* titanium(IV) sulfide (TiS₂) [P6₃mc], +0.8% equibiaxial strain in (0001): LDA density of states within about 0.2 eV of the Fermi energy 0.252 states/eV per atom, strain energy per atom 1.212 meV/atom, average in-plane stress (σxx + σyy)/2 (tensile > 0) 1.447 GPa
* BaSrCu₃O₅ [Amm2]: WC density of states within about 0.2 eV of the Fermi energy 0.326 states/eV per atom
* V₅Si [Cmmm]: LDA density of states within about 0.2 eV of the Fermi energy 1.006 states/eV per atom
* TiCu₄Al₃ [P4/mmm]: r2SCAN density of states within about 0.2 eV of the Fermi energy 0.308 states/eV per atom
* BaPdCuGa [R3m], -1.5% equibiaxial strain in (0001): AM05 density of states within about 0.2 eV of the Fermi energy 0.634 states/eV per atom, average Fermi velocity 5.052 10⁵ m/s, average in-plane stress (σxx + σyy)/2 (tensile > 0) -2.388 GPa
* YZrLi2 [Fm-3m], on the lattice of YZrZn2: rev-vdW-DF2 density of states within about 0.2 eV of the Fermi energy 1.338 states/eV per atom
* Sc₃As₂S [Immm], -3% biaxial strain in (100), no Poisson relaxation: rSCAN (remark: doubtful: the average over energy may be far from the value at the Fermi level itself, and can even change the other way) density of states within about 0.2 eV of the Fermi energy 0.274 states/eV per atom
* SrMgInAl₂ [Imm2]: HSE06 density of states within about 0.2 eV of the Fermi energy 0.223 states/eV per atom
* PtNi₃ [R3̄m], +4.5% [11̄00]/[0001] shear strain: HISS (remark: doubtful: the cell isn't fully relaxed) density of states within about 0.2 eV of the Fermi energy 0.170 states/eV per atom, spin polarization near the Fermi level 38.12 %, largest single-site spin moment (m_max) 1.225 μB, strain energy per atom -11.10 meV/atom, shear stress 1.306 GPa
* Y₄PNS₂ [P2/m]: rVV10 density of states within about 0.2 eV of the Fermi energy 0.306 states/eV per atom
* Au₃AgZn₄ [R3̄m], +1.12% [0001]/[112̄0] shear strain: r²SCAN+D3(BJ)-ATM+SOC density of states within about 0.2 eV of the Fermi energy 0.234 states/eV per atom
* BaCu₂Sn [R3̄m]: r²SCAN+SOC density of states within about 0.2 eV of the Fermi energy 0.341 states/eV per atom, average Fermi velocity 6.427 10⁵ m/s